First-principles data

formula & case & method & remark & result \\
\hline
single Sb atom on S-deficient freestanding monolayer 1T-SnS$_{2}$, with a closest pair of S atoms removed from the top and bottom surfaces & at the transition state for passing through & r2SCAN+rVV10 & the spin state depends on the k-mesh & Hirshfeld moment of Sb 0.09 μB; net spin moment 1 μB \\
(Gd,Ga):Hf$_{0.5}$Zr$_{0.5}$O$_{2}$, tetragonal P42/nmc, 6.25% Gd plus 6.25% Ga cation-site substitution with compensating vacancies on 3.12% of O sites & stress-free, one quasi-random Hf14Zr14Gd2Ga2O62 cell & HSE06 & not checked against measurements & mean optical permittivity 4.49 \\
α-cristobalite SiO$_{2}$(101) surface with 4.9 single silanol groups per nm² & C atom (in C12H30HfN3; bonded to 3 H and C; one of 6 alike) of the adsorbed product of the step O-H* + Hf(NEt2)4 → O-Hf(NEt2)3* + HNEt2, coverage 0.61 per nm² & PBEsol ΔSCF on r2SCAN+rVV10 geometries & not checked against measurements; the product may have lower forms & core-level C 1s binding-energy shift (relative to C bonded to 3 H and C in gaseous Hf(NEt2)4) -0.17 eV \\
pristine monoclinic HfO$_{2}$($\bar{1}$11) slab after swapping 0.8 O atoms per nm² for 2 Br atoms each & reaction O(surface) + Br2(g) → 2 Br(surface) + 1/2 O2(g), 1.31 nm² cell & r2SCAN+rVV10 & not checked against measurements & mean reaction energy (from zero up to this coverage) -1.05 eV \\